- a 4-layer stack of H-MoTe2 in AbA BcB CbC BcB stacking, sites lettered from the bottom, anions in capitals: optB86b-vdW (remark: not checked against measurements; sensitive to the choice of valence shells) areal binding energy per interlayer interface 25.73 meV/Å^2
- parallel bilayer of CdI2-type ZnBr2 on ZrS2 sliding from AbC AbC to AbC BcA stacking, atomic planes listed from the bottom, A/B/C for anions, layers strained to share one in-plane unit cell: DFT-LDA (remark: not checked against measurements; the LDA lacks long-range dispersion) AbC AbC stacking interlayer binding energy 9.81 meV/Å^2
- HfSSe (S-Hf-Se from the bottom) on SnS2 bilayer as its top layer slides from the AbC AbC into the AbC BcA stacking, atomic planes listed from the bottom, A/B/C for anions, layers strained to share one in-plane unit cell: optB86b-vdW (remark: not checked against measurements; sensitive to the choice of valence shells) AbC AbC stacking interlayer binding energy 20.84 meV/Å^2, sliding barrier out of AbC AbC stacking 23.79 meV per unit cell, sliding barrier per area out of AbC AbC stacking 2.040 meV/Å^2, sliding barrier out of AbC BcA stacking 6.90 meV per unit cell, peak interlayer shear stress (AbC AbC start) 412 MPa
- 4-layer stack of BN in Ab Bc Cb Bc stacking, registry given bottom first, anions in caps: optB86b-vdW (remark: not checked against measurements; this method probably binds layers somewhat too strongly) areal binding energy per interlayer interface 25.21 meV/Å^2
- monolayer HfS2 on a polar monolayer of CuBiP2S6, √3×√3 on 1×1 cells, rotated by 30°, the polar layer strained to fit, the polar layer's dipole towards HfS2, which lies on its side with the Cu: optB86b-vdW (remark: not checked against measurements; this method probably binds layers somewhat too strongly) binding energy per area between adjacent layers 21.62 meV/Å^2
- InSe/α-In2Se3 heterostructure (monolayer on polar monolayer), 1×1 stacked on 1×1, lattice mismatch accommodated by straining the polar layer, polarized away from InSe with its sixfold-coordinated side in contact: optB86b-vdW (remark: not checked against measurements; sensitive to the choice of valence shells) binding energy per area between adjacent layers 20.06 meV/Å^2, d_int (distance between the layers' facing atomic planes) 2.920 Å
- monolayer PtS2 on a polar monolayer of CuBiP2S6, √3×√3 on 1×1 cells, rotated by 30°, the polar layer strained to fit, the polar layer's dipole towards PtS2, which lies on its side with the Cu: r2SCAN+rVV10 (remark: not checked against measurements) binding energy per area between adjacent layers 18.78 meV/Å^2, d_int (distance between the layers' facing atomic planes) 3.040 Å, change in electrostatic potential from the vacuum below to the vacuum above 0.148 V, Δne (polar layer → PtS2) 5.50 ×10¹² cm⁻²
- a bilayer of HfSSe (Se-Hf-S from the bottom) on GaSe sliding from AbbA BaC to AbbA CbA stacking, sites lettered from the bottom, anions in capitals, strained to a common lattice: rev-vdW-DF2 (remark: not checked against measurements; sensitive to the choice of valence shells) interlayer binding energy (in AbbA CbA stacking) 17.73 meV/Å², sliding barrier out of AbbA CbA stacking 22.38 meV per unit cell, sliding barrier per area (out of AbbA CbA stacking) 1.860 meV/Å², sliding activation energy out of AbbA BaC stacking 7.60 meV per unit cell, peak interlayer shear stress (out of AbbA CbA stacking) 392 MPa
- bilayer of GaSe-type GaInS2 (S-Ga-In-S from the bottom) on SnS2 sliding from AbC AbbA to AbC BccB stacking, atomic planes listed from the bottom, A/B/C for anions, layers strained to share one in-plane unit cell: r2SCAN+rVV10 (remark: not checked against measurements) interlayer binding energy (in AbC BccB stacking) 15.34 meV/Å², ΔE_slide out of AbC BccB stacking 17.06 meV per unit cell, sliding barrier per area (out of AbC BccB stacking) 1.453 meV/Å², sliding barrier per unit cell out of AbC AbbA stacking 15.40 meV per unit cell
- multilayer WSe2 (N = 4) in the AbA–CaC–AbA–BaB stacking arrangement, registry given bottom first, anions in caps: optB86b-vdW (remark: not checked against measurements; sensitive to the choice of valence shells) areal binding energy per interlayer interface 24.99 meV/Å^2
- bilayer of H-MoSTe (Te-Mo-S from the bottom) on MoSe2 sliding from AbA BcB to AbA CaC stacking, atomic planes listed from the bottom, A/B/C for anions, layers strained to share one in-plane unit cell: rev-vdW-DF2 (remark: not checked against measurements; sensitive to the choice of valence shells) layer-layer binding energy in the AbA CaC registry 23.26 meV/Å^2, barrier height ΔE for sliding out of the AbA CaC registry 20.70 meV per unit cell, area-normalized sliding barrier from the AbA CaC state 2.172 meV/Å^2, sliding barrier out of AbA BcB stacking 12.39 meV per unit cell, ideal interlayer shear strength for sliding from AbA CaC stacking 542 MPa
- a 3-layer stack of MoS2 in AbA CaC AcA stacking, sites lettered from the bottom, anions in capitals: optB86b-vdW (remark: not checked against measurements; this method probably binds layers somewhat too strongly) areal binding energy per interlayer interface 25.23 meV/Å^2
- an 8-layer stack of WS2 in AbA BcB CaC AbA BcB CaC AbA BcB stacking, sites lettered from the bottom, anions in capitals: optB86b-vdW (remark: not checked against measurements; this method probably binds layers somewhat too strongly) areal binding energy per interlayer interface 25.17 meV/Å^2
- AbbA-BccB-CaaC-AbbA-BccB-stacked 5-layer GaSe, registry given bottom first, anions in caps: rev-vdW-DF2 (remark: not checked against measurements; sensitive to the choice of valence shells) areal binding energy per interlayer interface 15.66 meV/Å^2
- a 3-layer stack of α-In2Se3-type In2S3 (fourfold side down) in AbBcA BcCaB CaAbC stacking, sites lettered from the bottom, anions in capitals: DFT-LDA (remark: not checked against measurements; rough, as the gap is nearly or fully closed; the LDA lacks long-range dispersion) areal binding energy per interlayer interface 11.41 meV/Å^2
- antiparallel bilayer MgCl2 sliding from AbC AcB to AbC BaC stacking, registry given bottom first, anions in caps: optB86b-vdW (remark: not checked against measurements; this method probably binds layers somewhat too strongly) binding energy per area between adjacent layers 15.83 meV/Å^2, sliding energy barrier 9.91 meV per unit cell, area-normalized sliding barrier 0.870 meV/Å^2
- an antiparallel bilayer of PtS2 sliding from AbC AcB to AbC BaC stacking, at +4% biaxial strain, sites lettered from the bottom, anions in capitals: optB86b-vdW (remark: not checked against measurements; this method probably binds layers somewhat too strongly) binding energy per area between adjacent layers 24.40 meV/Å^2, sliding energy barrier 28.76 meV per unit cell, area-normalized sliding barrier 2.445 meV/Å^2
- parallel bilayer of MgBr2 along the sliding pathway from AbC/AbC to AbC/BcA stacking, registry given bottom first, anions in caps: DFT-LDA (remark: not checked against measurements; the LDA lacks long-range dispersion) AbC AbC stacking interlayer binding energy 7.01 meV/Å^2
- 4-layer InSe slab stacked AbbA BaaB AbbA BaaB from bottom to top, registry given bottom first, anions in caps: rev-vdW-DF2 (remark: not checked against measurements; sensitive to the choice of valence shells) areal binding energy per interlayer interface 15.50 meV/Å^2
- monolayer SnS2 on a polar monolayer of α-In2Se3-type Al2Se3, 1×1 on 1×1 cells, the polar layer strained to fit, the polar layer's dipole away from SnS2, which lies on its sixfold side: r2SCAN+rVV10 (remark: not checked against measurements) binding energy per area between adjacent layers 15.87 meV/Å^2, d_int (distance between the layers' facing atomic planes) 3.200 Å, change in electrostatic potential from the vacuum below to the vacuum above -2.073 V, Δne (polar layer → SnS2) 2.20 ×10¹² cm⁻²
- AbbA BccB-to-AbbA CaaC sliding path of the Se-In-In-Te-Te-In-In-Se (bottom to top) In2SeTe bilayer of GaSe-type layers, registry given bottom first, anions in caps: rev-vdW-DF2 (remark: not checked against measurements; sensitive to the choice of valence shells) binding energy per area between adjacent layers 16.24 meV/Å^2, sliding energy barrier 22.07 meV per unit cell, area-normalized sliding barrier 1.456 meV/Å^2, maximum interlayer shear stress 304 MPa
- parallel bilayer heterojunction with GaS beneath PtS2 sliding into the AbbA CaB state from the AbbA BcA state, atomic planes listed from the bottom, A/B/C for anions, layers strained to share one in-plane unit cell: rev-vdW-DF2 (remark: not checked against measurements; this method probably binds layers somewhat too strongly) interlayer binding energy (in AbbA BcA stacking) 17.73 meV/Å², sliding barrier out of AbbA BcA stacking 19.35 meV per unit cell, sliding barrier per area (out of AbbA BcA stacking) 1.750 meV/Å², sliding activation energy out of AbbA CaB stacking 15.74 meV per unit cell
- bilayer of WSiGeN4 (N-Si-N-W-N-Ge-N from the bottom) on MoSi2N4 sliding from AbBcBbA BaAcAaB to AbBcBbA CbBaBbC stacking, atomic planes listed from the bottom, A/B/C for anions, layers strained to share one in-plane unit cell: rev-vdW-DF2 (remark: not checked against measurements; this method probably binds layers somewhat too strongly) interlayer binding energy (in AbBcBbA BaAcAaB stacking) 25.99 meV/Å², sliding barrier (out of AbBcBbA BaAcAaB stacking) 43.48 meV per unit cell, sliding barrier per area (out of AbBcBbA BaAcAaB stacking) 5.847 meV/Å², sliding barrier (out of AbBcBbA CbBaBbC stacking) 0.48 meV per unit cell
- bilayer of BiTeCl (Te-Bi-Cl from the bottom) sliding from AbC AcB to AbC BaC stacking, registry given bottom first, anions in caps: optB86b-vdW (remark: not checked against measurements; sensitive to the choice of valence shells) Eb in AbC BaC stacking 16.64 meV/Å^2, Eb for sliding out of AbC BaC stacking 24.43 meV per unit cell, sliding barrier normalized by interface area, out of AbC BaC stacking 1.572 meV/Å^2, Eb for sliding out of AbC AcB stacking 18.55 meV per unit cell, maximum lateral shear stress between the layers, starting from AbC BaC stacking 320 MPa
- a bilayer of SnSSe (Se-Sn-S from the bottom) on SnSe2 sliding from AbC AbC to AbC BcA stacking, sites lettered from the bottom, anions in capitals, strained to a common lattice: rev-vdW-DF2 (remark: not checked against measurements; sensitive to the choice of valence shells) AbC AbC stacking interlayer binding energy 18.46 meV/Å^2, sliding barrier out of AbC AbC stacking 35.10 meV per unit cell, sliding barrier per area out of AbC AbC stacking 2.811 meV/Å^2, sliding barrier out of AbC BcA stacking 6.01 meV per unit cell, peak interlayer shear stress (AbC AbC start) 509 MPa
- H-MoTe2 (one layer) on a polar CuGaP2Se6 monolayer substrate, √3×√3 on 1×1 cells, rotated by 30°, the polar layer strained to fit, the polar layer's dipole towards H-MoTe2, which lies on its side with the Cu: r2SCAN+rVV10 (remark: not checked against measurements; the polarity is only the starting one, as the polar layer doesn't keep both) binding energy per area between adjacent layers 20.13 meV/Å^2, d_int (distance between the layers' facing atomic planes) 3.450 Å, change in electrostatic potential from the vacuum below to the vacuum above -0.070 V, electron transfer from the polar layer to H-MoTe2 1.30 ×10¹² cm⁻²